DFT results

4H-SiC [P63mc], Cl on C's site next to interstitial H, 4H polytype, charge -1, spin 1/2, on the hexagonal site of C, about C1 symmetry by PBEsol on HSE06 geometries → net spin on all the C atoms 0.34 electrons, net spin on all the Cl atoms 0.02 electrons, net spin on all the H atoms 0.00 electrons, net spin on all the Si atoms 0.64 electrons